We ran PBEsol on the (100) surface of TiCoNiSi2 (space group I-4m2) (5.4 Å film) and found that its surface energy is 2.58 J/m2.

When the (010) NbW$_2$Mo surface (space group Cmm2) (slab thickness = 6.7 Å) is calculated with revPBE (remark: doubtful: it includes the strain energy of another functional's geometry), the surface energy is 2.95 J/m2.

We ran PET-MAD-S 1.6 (machine-learned potential) on the (11-20) surface of AgHF2 (space group R-3m) (5.6 Å film) and found that its surface energy is 0.28 J/m2.

We ran PBEsol on the (010) TaWMoP$_3$ surface (space group Amm2) (slab thickness = 8.1 Å) and found that its surface energy is 2.75 J/m2.

When the (010) marcasite-type FeP$_2$ surface (space group Pnnm) (slab thickness = 14.1 Å) is calculated with PBE (remark: doubtful), the surface energy is 1.70 J/m2.

When the (101) rutile TiO$_2$ surface (slab thickness = 5.0 Å) is calculated with LDA (remark: doubtful: it includes the strain energy of another functional's geometry), the surface energy is 1.24 J/m2. When TiO2 (rutile, P42/mnm) is measured, the mean surface energy is 2.2 J/m² (calorimetry).

We ran SCC-DFTB (tight binding) on the (0001) 4H-Ag surface (slab thickness = 11.7 Å) and found that its surface energy is 1.08 J/m2. In experiments on Ag (Fm-3m), the mean surface energy is 1.13 J/m² (solid-vapor interface).

We ran PBEsol on the (001) surface of Ni3Sn2Sb2 (space group C2/m) (10.1 Å film) (remark: doubtful: it includes the strain energy of another functional's geometry) and found that its surface energy is 0.86 J/m2.

When the (11$\bar{2}$0) PtSeTe surface (space group P3m1) (slab thickness = 3.9 Å) is calculated with PBEsol (remark: doubtful: it includes the strain energy of another functional's geometry), the surface energy is 0.61 J/m2.

We ran PBEsol on the (010) surface of InAlP2 (space group Cm) (10.0 Å film) and found that its surface energy is 0.74 J/m2.

When the (110) surface of RuNiAl2 (space group P4/mmm) (8.4 Å film) is calculated with PBEsol, the surface energy is 2.20 J/m2.

When the (001) surface of MgO (space group Fm-3m) (6.3 Å film) is calculated with PET-OMat-S (machine-learned potential), the surface energy is 0.90 J/m2. Measurements on it find a surface energy of 1.15 J/m² ((001) face, extrapolated to 0 K).

We ran revTPSS on the (110) YSc$_2$In$_2$N$_5$ surface (space group I4mm) (slab thickness = 7.0 Å) (remark: doubtful: it includes the strain energy of another functional's geometry) and found that its surface energy is 1.04 J/m2.

When the (110) tetragonal AgInSe$_2$ surface (slab thickness = 4.3 Å) is calculated with MACE-MPA-0 (machine-learned potential), the surface energy is 0.27 J/m2.

When the (11$\bar{2}$0) FePd surface (space group R$\bar{3}$m) (slab thickness = 6.7 Å) is calculated with PBEsol, the surface energy is 2.04 J/m2.

When the (11$\bar{2}$0) YAlO$_3$ surface (space group R$\bar{3}$c) (slab thickness = 10.5 Å) is calculated with PBE (remark: doubtful: it includes the strain energy of another functional's geometry), the surface energy is 1.26 J/m2.